Within r2SCAN+rVV10, H2S at the OH-terminated 4H-SiC(0001) surface, one OH per topmost Si (coverage 1.02 per nm², intact) (remark: an idealized termination) is found to have a surface deformation energy of 0.05 eV, a deformation energy of the adsorbate of 0.00 eV, an interaction energy of the deformed adsorbate and surface of -0.28 eV, a ΔE_c,nl on adsorption (nonlocal dispersion term) of -0.12 eV, a change in zero-point energy upon adsorption of 0.05 eV and a highest adsorbate harmonic frequency of 2695 1/cm.
Within PBEsol, Er-doped tetragonal (P42/nmc) Hf0.5Zr0.5O2 with Er on 6.25% of cation sites and compensating vacancies on 1.56% of O sites (clamped to the polar phase's (111) plane at +2% biaxial strain, in its own lowest orientation, one quasi-random Hf15Zr15Er2O63 cell) (remark: not checked against measurements; the tetragonal cell is distorted, and is tetragonal only on average) is found to have a one third of the trace of the optical dielectric tensor of 5.25.
Within r2SCAN+rVV10//rev-vdW-DF2, the reaction SiH2Cl2* → SiH2Cl* + Cl* on Mo(111) (remark: the same calculation in rev-vdW-DF2 missed its lab check; it probably has a faster way to split) is found to have a transition-state energy relative to the adsorbed reactant of 0.05 eV and an energy of the activated complex relative to the reactant in the gas phase of -2.19 eV.
Within PBEsol on HSE06 geometries, an In–Si defect pair (In(Si)–Si(i)) in elemental silicon-I (charge 0, spin 1/2, about Cs symmetry, nucleus: In with 5 Si at 2.44 to 2.79 Å, part of the defect, 2.52 Å from the atom with the most spin) (remark: probably depends on the cell's size) is found to have a Voronoi atomic spin population ρ of 0.026 electrons.
Within RPBE//rev-vdW-DF2, the reaction cyclo[CH2CH2CHCHCH]* → CpH* + H* on Si-terminated NiSi2(111) (remark: not checked against measurements) is found to have a reaction energy at infinite separation of the adsorbed species of 0.20 eV.
Within r2SCAN-D4//ωB97X-D3(BJ), the gas-phase dissociative ionization e⁻ + InMe2(OtBu) → InMe(OtBu) + CH3⁺ + 2 e⁻ (remark: not checked against measurements) is found to have a thermochemical onset at 0 K of 12.46 eV.
a N monomer on Cu(111) was studied in PBEsol (remark: the same calculation in r2SCAN+rVV10 missed its lab check on barriers), where its hopping diffusion barrier E_hop along the lowest-barrier direction equals 0.286 eV.
An ordered monolayer of the amine C12H27N (R-NH2 → RNH2*, R = dodecyl) on pristine (0001) face of the α polymorph of Al2O3 (3.41 molecules per nm², 2 per cell) was studied in rev-vdW-DF2, where its number of gauche defects in the chains equals 0 per cell, its mean molecule–substrate bond count equals 1 per molecule and its mean molecule–substrate nitrogen–aluminum bond distance equals 1.99 angstrom.
the GaP model cluster Ga(OH)2(H2O)-PH2 at the first transition state of its gallium–phosphorus bond cleavage by HF in aqueous medium (1 further explicit water, etchant at 1 mol/L, a path on which the metal first binds the new group; at this point: Ga-F forms and 2 H transfers) was studied in B3LYP-D4/C-PCM, where its Ga(central)–P(leaving) bond length equals 2.338 angstrom, its imaginary frequency (absolute value) equals 221 1/cm, its forming Ga–F bond distance equals 2.298 angstrom and its angle between the incoming and leaving groups at the reaction center equals 89 deg.
Within r2SCAN, wurtzite GaN with 8.33% Ca and 8.33% Zr on the cation sublattice (stress-free, one quasi-random Ga40Ca4Zr4N48 cell) (remark: not checked against measurements) is found to have a longitudinal sound velocity v_33^D of 7.32 km s⁻¹.
An O–H defect pair (O(N)–H(i)) in wurtzite aluminium nitride (charge 0, atom: N with 4 Al at 1.85 to 1.91 Å, 2.3 Å from the defect) was studied in HSE06 ΔSCF on r2SCAN geometries (remark: such values missed their lab check), where its change in nitrogen 1s binding energy from its perfect-crystal value equals -0.34 eV.
the Al adatom on the CsCl-type OsAl(100) surface with Al termination (ideal cut, lowest-energy termination) was studied in RPBE (remark: not checked against measurements; uses lower magnetic states in which it wasn't relaxed), where its effective formation energy, measured from the perfectly stoichiometric bulk crystal at 300 °C equals 1.27 eV.
Within BEEF-vdW on rev-vdW-DF2 geometries, an ordered monolayer of the thiol C6H5F9S (R-SH → RS* + ½ H2, R = 1H,1H,2H,2H-perfluorohexyl) on clean Ag(111) (3.47 molecules per nm², 1 per cell) (remark: not checked against measurements) is found to have a substrate workfunction (WF) before SAM deposition of 4.63 eV.
Within DD-PBE0 on HSE06 geometries, a C–vacancy defect pair (C(O)–V(O)) in monoclinic gallium sesquioxide (charge +1, spin 1/2, on the O site with 3 Ga at a mean 1.91 Å and the O site with 4 Ga at a mean 2.01 Å, about Cs symmetry, nucleus: Ga with 4 O at 1.79 to 2.04 Å, part of the defect, 4.96 Å from the atom with the most spin) (remark: this charge is never the stable one; the isotropic part lacks core polarization) is found to have an isotropic hf interaction constant a of ⁶⁹Ga of 0.09 MHz and a b(⁶⁹Ga) (axial hf term, A∥ = a + 2b) of 0.14 MHz.
One CH4 molecule in organosilicate glass (SiCOH) with two methyl groups to three Si (modelled as Si27C18O45H54) (at one cell's bottleneck, centred 1.98 Å from the nearest atom of the undisturbed glass, closest contact H to H 2.02 Å, at the transition state) was studied in r2SCAN+rVV10 (remark: the glass is a bond-switching model; one of the path's saddles is unconfirmed, so the barrier may be too low), where its highest harmonic frequency of the guest (host atoms fixed) equals 3180 1/cm, its 2nd highest harmonic vibrational wavenumber of the guest in the rigid glass equals 3160 1/cm, its 3rd highest guest harmonic frequency in the frozen-host approximation equals 3140 1/cm, its 4th highest guest harmonic frequency in the frozen-host approximation equals 3030 1/cm, its 5th highest guest harmonic frequency in the frozen-host approximation equals 1550 1/cm and its 6th highest guest harmonic frequency in the frozen-host approximation equals 1540 1/cm.
Within CCSD(T)//ωB97X-D3(BJ), the gas-phase reaction AlH(CH3)2 + CH3OH → AlH(CH3O)(CH3) + CH4 is found to have an enthalpy change from reactants to products at 298 K of -147.2 kJ mol⁻¹.
A neutral In atom on Si's site in clean Si(001) 2×1 surface terminated by two atomic layers of Ge (2.36 nm² cell) was studied in rev-vdW-DF2//r2SCAN+rVV10 (remark: r2SCAN+rVV10 missed its lab check), where its E_seg(9→3), inter-row site, negative = favourable equals -0.79 eV, its segregation energy from the ninth to the fourth atomic layer (between the dimer rows), negative if favourable equals -0.48 eV and its E(layer 6) − E(layer 9) equals -0.15 eV.
Within LC-ωPBE-D3(BJ)/SMD//B3LYP-D4 with no outer waters, the aqueous conversion of [La(C2H6O7P2)(H2O)6]⁺ (square antiprismatic, singlet, ligand bound by 2 phosphoryl O, protonated at alcohol O and phosphoryl O ×2) to [La(C2H6O7P2)(H2O)5]⁺ (dodecahedral, singlet, ligand bound by 1 alcohol OH and 2 phosphoryl O, protonated at coordinated alcohol O and phosphoryl O ×2) (balanced by liquid water; ligand, in any protonation state: 1-hydroxyethane-1,1-diphosphonate) (remark: not checked against measurements) is found to have a ΔG°(25 °C) of 3.6 kJ mol⁻¹.
Bi adatom on free-standing monolayer GaS was studied in rev-vdW-DF2 (remark: not checked against measurements), where its E_f(q = 0), referenced to bulk Bi equals 2.53 eV.
PMe3 adsorbed on α-cristobalite SiO2(101) with 4.9 single silanols per nm² (coverage 0.61 per nm², intact) was studied in r2SCAN+rVV10 (remark: this method missed its lab check), where its E_ad (negative values indicate attraction to the surface) equals -0.69 eV.
the reaction Si(O)H(g) + e⁻ → SiH⁻(g) + O(g) was studied in PBE0-D3(BJ)//ωB97X-D3(BJ) (remark: not checked against measurements), where its thermochemical onset at 0 K equals 4.55 eV.
MoCl5 adsorbed on a full inhibitor layer of butyl(dimethylamino)dimethylsilane (bound by SiMe2(nBu)(NMe2) → SiC8H20N* + ½ H2; 2.0 per nm²) on clean W(110) (1.48 nm² cell) was studied in r2SCAN+rVV10 (remark: the inhibitors move aside, over an unknown barrier), where its closest Cl···W contact, Cl of the molecule to W of the surface equals 2.43 angstrom, its closest Mo···W contact, Mo of the molecule to W of the surface equals 2.63 angstrom, its height of the precursor Mo atom above the topmost heavy atom of the undisturbed layer equals -5.3 angstrom and its q_Bader of the adsorbed molecule equals -2.02 e.
the gas-phase ligand-exchange reaction MoOF4 + AlH3 → MoH(O)F3 + AlH2F was studied in PW6B95-D3(BJ)//ωB97X-D3(BJ) (remark: not checked against measurements), where its enthalpy of the singlet transition state for step 2 of 2 relative to the separated reactants at 298 K equals -122.3 kJ mol⁻¹.
The etch step (*GeH)(*Si)2SiH + HF(g) → (*GeH)(*Si)SiHF + *SiH (HF breaking the Si-Si back bond) on (2×1)-reconstructed Si0.5Ge0.5(100) surface with each dimer atom terminated by one hydrogen atom (at the Si that starts bonded to H at 1.49, Si at 2.35, Si at 2.36 and Ge at 2.46 Å, whose 2.36 Å bond breaks, 1.22 nm² cell) was studied in r2SCAN+rVV10 (remark: its k-points omit Γ, so the gap may be too wide; one random arrangement of the alloy), where its vacuum-aligned HOMO level of the starting slab equals -5.06 eV and its E_LUMO (slab, before reaction, vs. vacuum) equals -3.38 eV.